First-principles data

Formula & Symmetry & Theory & Enthalpy of formation [eV/atom] \\
\hline
tetragonal zinc beryllium telluride Zn₃BeTe₄ & #121 & r2SCAN & -0.54 \\
monoclinic Tl₂Au₂P₂Se₆ & #12 & r2SCAN & -0.28 \\
trigonal CaMg₂Bi₂ intermetallic & #164 & HSE06 & -0.68 \\
tetragonal niobium germanide Nb₃Ge₂ & #127 & r2SCAN & -0.49 \\